Computed values

compound & symmetry & system & functional & remark & result & measured \\
\hline
Zn$_3$Al & I4/mmm & In substituting for Al, 1/8 substitution & r²SCAN+D3(BJ) & - & density of states within about 0.4 eV of the Fermi level 0.302 states/eV per atom & - \\
K$_2$NbSnO$_6$ & Fm$\bar{3}$m & As substituting for Sn, 1/4 substitution & r2SCAN & - & density of states within about 0.4 eV of the Fermi level 0.408 states/eV per atom & - \\
TaTiRu$_6$ & Pmm2 & - & r²SCAN+rVV10 & - & density of states within about 0.4 eV of the Fermi level 0.999 states/eV per atom & - \\
WMo$_2$CrN$_4$ & P3m1 & - & AM05 & doubtful: the average over energy may be far from the value at the Fermi level itself, and can even change the other way & density of states within about 0.4 eV of the Fermi level 0.507 states/eV per atom & - \\
YMn2Ge2 & Fmmm, orthorhombic & - & v2-sregTM & - & density of states within about 0.4 eV of the Fermi level 0.524 states/eV per atom; spin polarisation near the Fermi level -22.42 %; largest spin moment on one atom 2.166 μB & YMn2Ge2 (I4/mmm): ordered moment = 2.95 μB (for Mn) \\
Ti$_{12}$InSn$_3$ & Pmmm & neutral Ti vacancy defect (site 3 of 5), supercell of 32 atoms & HSE06 & - & density of states within about 0.4 eV of the Fermi level 1.021 states/eV per atom & - \\
SnGe$_3$Si & Imm2 & - & PBEsol & - & density of states within about 0.4 eV of the Fermi level 0.068 states/eV per atom & - \\
Y$_4$SbAsSe$_2$ & P2/m & Ge substituting for As, 1/4 substitution & HSE06 & - & density of states within about 0.4 eV of the Fermi level 0.292 states/eV per atom & - \\
Co3Ni2ZnSi9 & C2/m & close pair & HSE06 & - & density of states within about 0.4 eV of the Fermi level 0.249 states/eV per atom & - \\
BaMgAu & P$\bar{6}$m2 & neutral C at an interstitial site, supercell of 24 atoms & HISS & - & density of states within about 0.4 eV of the Fermi level 0.527 states/eV per atom & - \\
Mg$_3$YCu$_8$ & P1 & neutral Mg-on-Cu antisite (site 1 of 4), supercell of 36 atoms & PBEsol & - & density of states within about 0.4 eV of the Fermi level 0.447 states/eV per atom & - \\
ZrMo3S7Te & P3m1 & - & HSE06+D3(BJ) & - & density of states within about 0.4 eV of the Fermi level 0.118 states/eV per atom & - \\